Computed values

Ca2AlGe3 (space group Pnma) by DFT (r2SCAN) => electric field gradient (EFG) V_zz at aluminum nuclei 1.31 ×10²¹ V/m², η_Q(Al) 0.08, size of the Al NMR quadrupolar coupling C_Q 4.63 MHz, highest nuclear quadrupole resonance frequency of aluminum 1.39 MHz
Zr2Pd3Au3 (space group R32) by DFT (r2SCAN) => electric field gradient (EFG) V_zz at zirconium nuclei 0.31 ×10²¹ V/m², η_Q(Zr) 0.00, size of the Zr NMR quadrupolar coupling C_Q 1.32 MHz, highest nuclear quadrupole resonance frequency of zirconium 0.395 MHz, electric field gradient (EFG) V_zz at palladium nuclei -6.75 ×10²¹ V/m², η_Q(Pd) 0.04
KIn3S5 (space group C2/m) by DFT (r2SCAN) => electric field gradient (EFG) V_zz at potassium nuclei -0.71 ×10²¹ V/m², η_Q(K) 0.26, size of the K NMR quadrupolar coupling C_Q 1.04 MHz, highest nuclear quadrupole resonance frequency of potassium 0.525 MHz
LaAuO3 (space group P2_1/m) by DFT (r2SCAN) => electric field gradient (EFG) V_zz at lanthanum nuclei 8.40 ×10²¹ V/m², η_Q(La) 0.51, size of the La NMR quadrupolar coupling C_Q 41.8 MHz, highest nuclear quadrupole resonance frequency of lanthanum 8.73 MHz
Ba2CuN2 (space group I4/mmm) by DFT (r2SCAN) => electric field gradient (EFG) V_zz at barium nuclei 12.7 ×10²¹ V/m², η_Q(Ba) 0.00, size of the Ba NMR quadrupolar coupling C_Q 72.5 MHz, highest nuclear quadrupole resonance frequency of barium 36.2 MHz, electric field gradient (EFG) V_zz at copper nuclei -12.3 ×10²¹ V/m², η_Q(Cu) 0.00
Tl2Cd3PuF12 (space group R-3m) by r2SCAN+U => electric field gradient (EFG) V_zz at thallium nuclei 5.28 ×10²¹ V/m², η_Q(Tl) 0.00, electric field gradient (EFG) V_zz at cadmium nuclei 10.2 ×10²¹ V/m², η_Q(Cd) 0.87
Ba3Lu2IrO9 (space group P-3m1) by DFT (r2SCAN) => electric field gradient (EFG) V_zz at lutetium nuclei 0.69 ×10²¹ V/m², η_Q(Lu) 0.03, size of the Lu NMR quadrupolar coupling C_Q 58.0 MHz, highest nuclear quadrupole resonance frequency of lutetium 12.4 MHz
Sc5Ni2Ru (space group I4/mcm) by DFT (r2SCAN) => electric field gradient (EFG) V_zz at nickel nuclei 3.93 ×10²¹ V/m², η_Q(Ni) 0.35, size of the Ni NMR quadrupolar coupling C_Q 15.4 MHz, highest nuclear quadrupole resonance frequency of nickel 7.85 MHz, electric field gradient (EFG) V_zz at ruthenium nuclei -8.67 ×10²¹ V/m², η_Q(Ru) 0.00
SrCdBiI (space group R-3m) by r2SCAN+rVV10 => electric field gradient (EFG) V_zz at bismuth nuclei -2.83 ×10²¹ V/m², η_Q(Bi) 0.00, size of the Bi NMR quadrupolar coupling C_Q 28.9 MHz, highest nuclear quadrupole resonance frequency of bismuth 4.81 MHz, electric field gradient (EFG) V_zz at iodine nuclei -3.22 ×10²¹ V/m², η_Q(I) 0.00
CoPdIrO6 (space group P-31c) by r2SCAN+U => electric field gradient (EFG) V_zz at cobalt nuclei 10.3 ×10²¹ V/m², η_Q(Co) 0.00, size of the Co NMR quadrupolar coupling C_Q 105 MHz, highest nuclear quadrupole resonance frequency of cobalt 22.5 MHz, electric field gradient (EFG) V_zz at oxygen nuclei -10.1 ×10²¹ V/m², η_Q(O) 0.39
Ga2Al (space group P4/mmm) by DFT (r2SCAN) => electric field gradient (EFG) V_zz at gallium nuclei -5.26 ×10²¹ V/m², η_Q(Ga) 0.00, size of the Ga NMR quadrupolar coupling C_Q 21.8 MHz, highest nuclear quadrupole resonance frequency of gallium 10.9 MHz, electric field gradient (EFG) V_zz at aluminum nuclei -0.21 ×10²¹ V/m², η_Q(Al) 0.00
Ce2Mg17Ru4 (space group I-42m) by DFT (r2SCAN) => electric field gradient (EFG) V_zz at ruthenium nuclei 15.7 ×10²¹ V/m², η_Q(Ru) 0.08, size of the Ru NMR quadrupolar coupling C_Q 175 MHz, highest nuclear quadrupole resonance frequency of ruthenium 52.4 MHz